formula  space group  functional  result  expt.
rhombohedral LuNaO$_{2}$  R-3m, rhombohedral  hybrid DFT (HSE06)  calculated minimum direct band gap 5.49 eV; mass density 7.22 g/cm^3; ΔE vs. competing phases -131 meV atom⁻¹  -
hexagonal MoTa$_{2}$SnS$_{6}$  P6$_{3}$22, hexagonal  hybrid DFT (HSE06)  calculated minimum direct band gap 1.17 eV  -
tetragonal GaTlTe$_{2}$  I4/mcm, tetragonal  hybrid DFT (HSE06)  calculated minimum direct band gap 0.92 eV  -
RbTaF6  R-3m  DFT-PBE  calculated minimum direct band gap 6.35 eV  -
trigonal TaTiAcO$_{6}$  P-31c, trigonal  hybrid DFT (HSE06)  calculated minimum direct band gap 5.31 eV; mass density 7.24 g/cm^3; ΔE vs. competing phases -26 meV atom⁻¹  -
Cs2Sc2SnS6  P-31m  DFT-PBE  calculated minimum direct band gap 1.51 eV  -
RaB2O3F2  P321  hybrid DFT (HSE06)  calculated minimum direct band gap 8.36 eV; mass density 5.99 g/cm^3; ΔE vs. competing phases 66 meV atom⁻¹  -
Rb2Mn3Te4  Ccce  r2SCAN+rVV10  calculated minimum direct band gap 1.72 eV  -
orthorhombic PtNiMgO$_{4}$  Imma, orthorhombic  r2SCAN+U  calculated minimum direct band gap 2.40 eV  -
monoclinic AuBaTeF  P2$_{1}$/m, monoclinic  r2SCAN+rVV10  calculated minimum direct band gap 1.36 eV  -
rhombohedral HgHfB$_{2}$O$_{6}$  R-3, rhombohedral  hybrid DFT (HSE06)  calculated minimum direct band gap 4.77 eV  -
α-Mg$_{2}$C$_{3}$  -  hybrid DFT (HSE06)  calculated minimum direct band gap 3.53 eV; mass density 2.24 g/cm^3; ΔE vs. competing phases 162 meV atom⁻¹  density = 2.21 g/cm³ (X-ray density)
rhombohedral ScGeSe$_{3}$  R-3, rhombohedral  hybrid DFT (HSE06)  calculated minimum direct band gap 2.01 eV  -
trigonal AuBiS$_{2}$  P3$_{1}$21, trigonal  hybrid DFT (HSE06)  calculated minimum direct band gap 1.61 eV  -
orthorhombic VTiO$_{4}$  Cmmm, orthorhombic  hybrid DFT (HSE06)  calculated minimum direct band gap 2.36 eV; mass density 4.52 g/cm^3  -
rhombohedral CrMn$_{3}$LiO$_{8}$  R3m, rhombohedral  r2SCAN+U  calculated minimum direct band gap 1.34 eV  -
orthorhombic AlBe$_{2}$CuSe$_{4}$  Pmn2$_{1}$, orthorhombic  hybrid DFT (HSE06)  calculated minimum direct band gap 3.44 eV; mass density 4.54 g/cm^3  -
tetragonal AgLaOTe  P4/nmm, tetragonal  hybrid DFT (HSE06)  calculated minimum direct band gap 2.47 eV  -
monoclinic ScBiSr$_{2}$O$_{6}$  P2$_{1}$/c, monoclinic  hybrid DFT (HSE06)  calculated minimum direct band gap 3.79 eV  -
hexagonal AgLuPbF$_{6}$  P-6, hexagonal  PBE0  calculated minimum direct band gap 6.53 eV; calculated SOC-corrected band gap 6.05 eV; ΔE vs. competing phases 12 meV atom⁻¹  -
monoclinic Na$_{2}$TeO$_{3}$  Cc, monoclinic  r2SCANh  calculated minimum direct band gap 4.40 eV; mass density 4.14 g/cm^3  -
orthorhombic BaC$_{2}$O$_{4}$F$_{2}$  Ccce, orthorhombic  hybrid DFT (HSE06)  calculated minimum direct band gap 7.59 eV  -
tetragonal AuCs$_{4}$SbCl$_{10}$  P4/mmm, tetragonal  hybrid DFT (HSE06)  calculated minimum direct band gap 0.40 eV  -
hexagonal Na$_{2}$KP  P6$_{3}$/mmc, hexagonal  hybrid DFT (HSE06)  calculated minimum direct band gap 0.82 eV  -
CsAlO2  Fd-3m  DFT (r2SCAN)  calculated minimum direct band gap 5.37 eV  -
hexagonal NbRbS$_{2}$  P6$_{3}$/mmc, hexagonal  hybrid DFT (HSE06)  calculated minimum direct band gap 1.42 eV  -
Al4(PO4)3(OH)3  C2/c  hybrid DFT (HSE06)  calculated minimum direct band gap 7.81 eV  -
cubic TlCs$_{3}$At$_{2}$I$_{2}$  Fm-3m, cubic  HSEsol  calculated minimum direct band gap 3.24 eV; calculated SOC-corrected band gap 1.97 eV; mass density 5.87 g/cm^3; ΔE vs. competing phases 33 meV atom⁻¹  -
trigonal Cs$_{2}$PoO$_{3}$  P321, trigonal  hybrid DFT (HSE06)  calculated minimum direct band gap 4.63 eV  -
trigonal PdGeTeO$_{6}$  P-31c, trigonal  hybrid DFT (HSE06)  calculated minimum direct band gap 3.45 eV  -
tetragonal Rb$_{2}$Fr$_{2}$OBr$_{2}$  I4/mmm, tetragonal  DFT (r2SCAN)  calculated minimum direct band gap 1.06 eV  -
rhombohedral Lu$_{2}$K$_{2}$GeSe$_{5}$  R3m, rhombohedral  hybrid DFT (HSE06)  calculated minimum direct band gap 2.73 eV  -